monoclinic In2CrZr2S6 [C2/m] by r2SCAN → distance to the next valence band of its spin 0.53 eV
tetragonal Ti2Ni9Pd [P4/mmm] by r2SCAN → mean Bader charge (Ti) 1.45 e, mean Bader charge (Ni) -0.28 e, mean Bader charge (Pd) -0.39 e